{"compound": "single-silanol-terminated (101) surface of α-cristobalite SiO2 with a hydroxyl density of 4.9 nm⁻²", "system": "etch step (*O)SiF3 + H2O(g) → *OH + SiF3(OH)(g) (H2O breaking the last Si-O back bond), 1.63 nm² supercell", "method": "rev-vdW-DF2//r2SCAN+rVV10", "remark": "not checked against measurements", "reactant adsorption energy (negative if bound) [eV]": -0.53, "reaction energy from separated reactants to separated products [eV]": 0.30, "reaction energy from separated reactants to adsorbed products [eV]": -0.35, "desorption energy E_des of the volatile product [eV]": 0.65}
{"compound": "Si(111) with one H bonded to every outermost Si atom", "system": "etch step (*Si)SiBr3 + Br(g) → *Si• + SiBr4(g) (Br• breaking the last Si-Si back bond), surface unit cell of 1.15 nm²", "method": "RPBE//r2SCAN+rVV10", "remark": "not checked against measurements; without the halogen atom's spin-orbit coupling", "adsorption energy before reaction (negative if bound) [eV]": -0.16, "reaction energy from the separated reactants to the separated products [eV]": -1.52}
{"compound": "dimerized Si0.5Ge0.5(100) with OH at the Si end and H at the Ge end of each dimer, on alternating sides of the row", "system": "etch step (*Ge)(*GeH)(*Si)Si(OH) + H2O(g) → (*Ge)(*Si)Si(OH)2 + *GeH2 (H2O breaking the Si-Ge dimer bond), reacting Si initially bonded to O (1.66 Å), Si (2.36 Å), Ge (2.40 Å) and Ge (2.46 Å), breaking the 2.46 Å bond, cell area 1.22 nm²", "method": "r2SCAN+rVV10", "remark": "not checked against measurements; one random arrangement of the alloy", "reactant adsorption energy (negative if bound) [eV]": -0.67, "ΔE_rxn from isolated reactants to product [eV]": -1.05, "ΔE_rxn (separated reactants → product, best site found) [eV]": -1.10}